First-principles data

Q: What does r2SCAN-D4/SMD//B3LYP-D4 give for the wet-etch step in which aqueous F⁻ breaks the Si-N bond of the SiCN cluster model Si(OH)$_{3}$-N(CH$_{3}$)SiH$_{3}$ (3 additional explicit water molecules, 1 M etchant, associative mechanism) (remark: this method missed its lab check)?
A: The Gibbs energy ΔG at 25 °C of the third intermediate (an adduct) referenced to infinitely separated reactants is 29.7 kJ mol⁻¹, the free energy of the Si–N bond-breaking transition state TS4 relative to the isolated reactants at 25 °C is 33.0 kJ mol⁻¹ and the G$_{rel}$ of the product complex (25 °C, reference: infinitely separated reactants) is -21.0 kJ mol⁻¹.

Q: What does PBE0-D3(BJ)/SMD//B3LYP-D4 give for the aqueous-phase hydrolysis of the Si-O linkage by water in the SiF$_{3}$-OSi(OH)$_{3}$ cluster representing SiO$_{2}$ (2 additional explicit water molecules, pure water, associative mechanism) (remark: this method missed its lab check)?
A: The Gibbs energy ΔG at 25 °C of the third intermediate (an adduct) referenced to infinitely separated reactants is 25.2 kJ mol⁻¹, the free energy of the Si–O bond-breaking transition state TS4 relative to the isolated reactants at 25 °C is 34.6 kJ mol⁻¹ and the G$_{rel}$ of the product complex (25 °C, reference: infinitely separated reactants) is 15.0 kJ mol⁻¹.

Q: What does LC-ωPBE-D3(BJ)/SMD//B3LYP-D4 give for HF/HCl attack on the Si–N bond of Si(OSiH$_{3}$)$_{2}$(NH$_{2}$)–NHSiH$_{3}$ (SiON cluster model) in water (reactants plus 3 explicit H2O, preformed etchant complex conc. 1 M, associative mechanism) (remark: this method missed its lab check)?
A: The Gibbs energy ΔG at 25 °C of the third intermediate (an adduct) referenced to infinitely separated reactants is -78.0 kJ mol⁻¹, the free energy of the Si–N bond-breaking transition state TS4 relative to the isolated reactants at 25 °C is -39.5 kJ mol⁻¹ and the G$_{rel}$ of the product complex (25 °C, reference: infinitely separated reactants) is -100.4 kJ mol⁻¹.

Task: estimate the ωB97M-V/SMD//B3LYP-D4 result for the cleavage of the Si–N bond in the silicon nitride model cluster Si(OH)F$_{2}$-NHSiH$_{3}$ by aqueous HF$_{2}$⁻ in the presence of NH$_{4}$⁺ (reactants plus 3 explicit H2O, preformed etchant complex conc. 1 M, associative mechanism) (remark: this method missed its lab check).
Answer: Gibbs energy ΔG at 25 °C of the third intermediate (an adduct) referenced to infinitely separated reactants -17.1 kJ mol⁻¹, ΔG(TS4) vs. separated reactants (Si-N breaks, H transfer, 25 °C) -1.0 kJ mol⁻¹ and G$_{rel}$ of the product complex (25 °C, reference: infinitely separated reactants) -45.3 kJ mol⁻¹

Task: estimate the ωB97M-V/SMD//B3LYP-D4 result for the aqueous reaction Si(NHSiH$_{3}$)F$_{2}$-NHSiH$_{3}$ + H$_{2}$F$_{3}$⁻ (Si–N scission, SiN_x cluster model) (3 additional explicit water molecules, 1 M etchant, associative mechanism) (remark: this method missed its lab check).
Answer: Gibbs energy ΔG at 25 °C of the third intermediate (an adduct) referenced to infinitely separated reactants -32.6 kJ mol⁻¹, relative Gibbs energy of intermediate 4 (adduct, 25 °C, separated reactants taken as zero) -87.7 kJ mol⁻¹ and G$_{rel}$ of the product complex (25 °C, reference: infinitely separated reactants) -112.3 kJ mol⁻¹

Task: estimate the PBE0-D3(BJ)/SMD//B3LYP-D4 result for the aqueous reaction Si(NH$_{2}$)(OH)$_{2}$-N(SiH$_{3}$)$_{2}$ + H$_{2}$F$_{3}$⁻ (Si–N scission, SiN_x cluster model) (3 additional explicit water molecules, 1 M etchant, associative mechanism) (remark: this method missed its lab check).
Answer: Gibbs energy ΔG at 25 °C of the third intermediate (an adduct) referenced to infinitely separated reactants -19.6 kJ mol⁻¹ and G$_{rel}$ of the product complex (25 °C, reference: infinitely separated reactants) -63.1 kJ mol⁻¹

Q: What does PBE0-D3(BJ)/SMD//B3LYP-D4 give for HF-mediated Zr–O bond scission in the ZrO$_{2}$ model cluster Zr(OH)$_{3}$-OZr(OH)$_{3}$ in water (pathway with the entering group first bound to the metal, at 1 M etchant with 4 more explicit waters) (remark: this method missed its lab check; includes the metal's uptake of water; the metal may hold too few waters; forms with a further bridge, which can be much lower, were left out)?
A: The IM3 free energy (ΔG) measured from the separate reactants at 25 °C with a new group other than water attached to the metal before bond cleavage is -60.3 kJ mol⁻¹, the free energy of the Zr–O bond-breaking transition state TS4 relative to the isolated reactants at 25 °C is -58.5 kJ mol⁻¹ and the G$_{rel}$ of the product complex (25 °C, reference: infinitely separated reactants) is -82.8 kJ mol⁻¹.

Task: estimate the LC-ωPBE-D3(BJ)/SMD//B3LYP-D4 result for the aqueous cleavage of the Ti-O bond of Ti(OH)3-OTi(OH)3 (a cluster model of TiO2) by H3PO4 (1 further explicit water, etchant at 1 mol/L, a path on which the metal first binds the new group) (remark: this method missed its lab check; includes the metal's uptake of water; the metal may hold too few waters; forms with a further bridge, which can be much lower, were left out).
Answer: IM3 free energy (ΔG) measured from the separate reactants at 25 °C with a new group other than water attached to the metal before bond cleavage -13.7 kJ mol⁻¹ and G$_{rel}$ of the product complex (25 °C, reference: infinitely separated reactants) -3.3 kJ mol⁻¹

Q: What does ωB97M-V/SMD//B3LYP-D4 give for cleavage of the Ti–O bond of Ti(OSiH$_{3}$)$_{2}$(OH)–OSiH$_{3}$, a molecular model of titanium silicate, by H$_{2}$O$_{2}$ in aqueous solution with retention of the O–O linkage (pathway with the entering group first bound to the metal, at 1 M etchant with 3 more explicit waters) (remark: this method missed its lab check; includes the metal's uptake of water; the metal may hold too few waters; forms with a further bridge, which can be much lower, were left out)?
A: The IM3 free energy (ΔG) measured from the separate reactants at 25 °C with a new group other than water attached to the metal before bond cleavage is 13.6 kJ mol⁻¹, the ΔG(INT4) vs. separated reactants, bond intact and a new non-water ligand on the metal, 25 °C is 4.1 kJ mol⁻¹, the Gibbs energy of the fifth intermediate relative to the separated reactants (with the bond whole and a new group other than water on the metal, 25 °C) is -0.5 kJ/mol, the G(TS5, Ti–O cleavage) − G(separated reactants) at 25 °C is 10.6 kJ mol⁻¹ and the G$_{rel}$ of the product complex (25 °C, reference: infinitely separated reactants) is 4.1 kJ mol⁻¹.

Task: estimate the ωB97M-V/SMD//B3LYP-D4 result for the aqueous reaction SiF$_{3}$-N(SiH$_{3}$)$_{2}$ + HF$_{2}$⁻ (Si–N scission, SiN_x cluster model) (4 additional explicit water molecules, 1 M etchant, associative mechanism) (remark: this method missed its lab check).
Answer: Gibbs energy ΔG at 25 °C of the third intermediate (an adduct) referenced to infinitely separated reactants -66.7 kJ mol⁻¹, free energy of the Si–N bond-breaking transition state TS4 relative to the isolated reactants at 25 °C -59.6 kJ mol⁻¹ and G$_{rel}$ of the product complex (25 °C, reference: infinitely separated reactants) -79.8 kJ mol⁻¹